{"formula": "an O vacancy near the interface of SiO2 on 4H-SiC(1-100)", "case": "1.2 Å into the amorphous SiO2 from interface 2, at a site bonded to 2 Si", "xc": "HSE06 hybrid DFT", "remark": "one site in one model; the defect moves or rebonds away from this site", "spin-only total magnetic moment of the supercell, charge state -2 [Bohr magnetons]": 0.00, "d(Si–Si), shortest across the vacancy in the -2 charge state [angstrom]": 2.49}
{"formula": "defect complex of an oxygen vacancy and an added fluorine atom near the a-SiO2/a-InGaZnO4 heterointerface (model 2)", "case": "distance from interface 2 into the amorphous SiO2: 5.7 Å", "xc": "HSE06 hybrid DFT", "remark": "one site in one model", "spin-only total magnetic moment of the supercell, charge state 0 [Bohr magnetons]": 1, "nearest-neighbour distance of the F atom (F–Si), q = 0 [angstrom]": 1.572, "Q(F) from IAO analysis, charge state 0 [e]": -0.54, "maximum Hirshfeld spin moment on a single atom (Si), charge state 0 [Bohr magnetons]": 0.59}
{"formula": "near-interface oxygen vacancy in a-HfO2/a-In2O3", "case": "a-HfO2 side, 0.7 Å from interface 2, local coordination 2 Hf + 2 In", "xc": "HSE06 hybrid DFT", "remark": "one site in one model", "spin-only total magnetic moment of the supercell, charge state 0 [Bohr magnetons]": 0.00, "d(In–In), shortest across the vacancy in the 0 charge state [angstrom]": 3.08}
{"formula": "O vacancy with 2 added H atoms near the amorphous Al2O3/amorphous InGaZnO4 interface", "case": "distance from interface 1 into the amorphous InGaZnO4: 2.4 Å", "xc": "HSE06 hybrid DFT", "remark": "one site in one model; the passivant doesn't stay bonded at the defect", "spin-only total magnetic moment of the supercell, charge state +4 [Bohr magnetons]": 0.00}
{"formula": "O dangling bond (backed by one Si) near the interface of amorphous SiO2 on monolayer MoS2", "case": "distance from interface 1 into the amorphous SiO2: 0.5 Å", "xc": "HSE06+D3(BJ)", "remark": "one site in one model", "spin-only total magnetic moment of the supercell, charge state -1 [Bohr magnetons]": 0.00, "nearest-neighbour distance of the O atom (O–Si), q = -1 [angstrom]": 1.537, "Q(O) from IAO analysis, charge state -1 [e]": -1.05}
{"formula": "silicon dangling bond with three oxygen back bonds near the interface between SiO2 and Si(001) (model 2)", "case": "distance from interface 1 into the amorphous SiO2: 2.6 Å", "xc": "HSE06 hybrid DFT", "remark": "one site in one model; its depth differs with its charge", "spin-only total magnetic moment of the supercell, charge state +1 [Bohr magnetons]": 0.00, "nearest-neighbour distance of the Si atom (Si–O), q = +1 [angstrom]": 1.576, "Q(Si) from IAO analysis, charge state +1 [e]": 1.81}
{"formula": "an O vacancy with added N near the interface of amorphous Al2O3 on amorphous InGa3Zn2O8", "case": "0.8 Å into the amorphous InGa3Zn2O8 from interface 2", "xc": "HSE06 hybrid DFT", "remark": "one site in one model", "spin-only total magnetic moment of the supercell, charge state +2 [Bohr magnetons]": 1, "nearest-neighbour distance of the N atom (N–O), q = +2 [angstrom]": 1.386, "Q(N) from IAO analysis, charge state +2 [e]": -0.27, "maximum Hirshfeld spin moment on a single atom (N), charge state +2 [Bohr magnetons]": 0.68}
{"formula": "interstitial H near the interface of HfO2 on In-terminated InP(001)", "case": "1.5 Å into the InP from interface 2, the lower cation-terminated (001) face of InP against HfO2, bonded to 1 P at charge +1, bonded to 1 P at charge -1", "xc": "HSE06 hybrid DFT", "remark": "one site in one model; a charge may be bound only by the small cell", "spin-only total magnetic moment of the supercell, charge state 0 [Bohr magnetons]": 1, "nearest-neighbour distance of the H atom (H–P), q = 0 [angstrom]": 1.408, "Q(H) from IAO analysis, charge state 0 [e]": 0.01, "maximum Hirshfeld spin moment on a single atom (In), charge state 0 [Bohr magnetons]": 0.25}
{"formula": "In substituting for Hf near the a-HfO2/a-InGaZn4O7 interface", "case": "site in the amorphous HfO2 film, 1.1 Å off interface 1, CN = 7 (O)", "xc": "HSE06 hybrid DFT", "remark": "one site in one model", "spin-only total magnetic moment of the supercell, charge state 0 [Bohr magnetons]": 1, "nearest-neighbour distance of the In atom (In–O), q = 0 [angstrom]": 2.032, "Q(In) from IAO analysis, charge state 0 [e]": 1.16, "maximum Hirshfeld spin moment on a single atom (O), charge state 0 [Bohr magnetons]": 0.81}
{"formula": "Si dangling bond with three C neighbors and an added F atom near the 4H-SiC(0001)/Al2O3 interface", "case": "0.9 Å inside 4H-SiC from interface 1, Al2O3/4H-SiC on the (0001) Si face", "xc": "HSE06 hybrid DFT", "remark": "one site in one model", "spin-only total magnetic moment of the supercell, charge state 0 [Bohr magnetons]": 0.00, "nearest-neighbour distance of the F atom (F–Si), q = 0 [angstrom]": 1.607, "Q(F) from IAO analysis, charge state 0 [e]": -0.49}
{"formula": "(Ge)(O)(Si)Si• center plus F near the interface between HfO2/SiO2 and Si0.5Ge0.5(001) epitaxially strained to Si", "case": "0.6 Å inside Si0.5Ge0.5 from interface 1, the top Si0.5Ge0.5 (001) surface capped by SiO2", "xc": "HSE06 hybrid DFT", "remark": "one site in one model", "spin-only total magnetic moment of the supercell, charge state 0 [Bohr magnetons]": 0.00, "nearest-neighbour distance of the F atom (F–Si), q = 0 [angstrom]": 1.601, "Q(F) from IAO analysis, charge state 0 [e]": -0.54}
{"formula": "Si dangling bond (backed by three Si) near the interface of HfO2/SiO2 on Si(001) (model 2)", "case": "at a depth of 0.8 Å in Si, measured from interface 1 between its upper (001) face and SiO2", "xc": "HSE06 hybrid DFT", "remark": "one site in one model", "spin-only total magnetic moment of the supercell, charge state -1 [Bohr magnetons]": 0.00, "shortest bond length of the Si atom, to Si, charge state -1 [angstrom]": 2.348, "Q(Si) from IAO analysis, charge state -1 [e]": -0.32}